pair of H atoms in an O vacancy of amorphous InGaZnO$_{4}$ (cooling rate 270 K/ps), Fermi level at the conduction band minimum, against ½O2 and ½H2 / HISS (remark: a learned potential made the glass; not checked against measurements) / standard deviation over sites of the formation energy (charge +2): 0.61 eV / standard deviation over sites of the formation energy (charge 0): 0.81 eV
a-SiO$_{2}$ (4.1 OH/nm²), reaction O-H* + HfCl4 → O-HfCl3* + HCl at a full inhibitor layer of butylphosphonic acid (bound by BuPO3H2 + OH* → PC4H10O3* + H2O; 3.4 per nm²), 1.45 nm² cell, gas at 10 Pa / transition-state theory on rev-vdW-DF2//r2SCAN+rVV10 (remark: not checked against measurements; an unconfirmed saddle; one patch of a glass that a learned potential made; the slab has a lower form; with estimated vibrations) / log10 of the rate constant of the reaction from the adsorbed state in s⁻¹ (250 °C): -10.2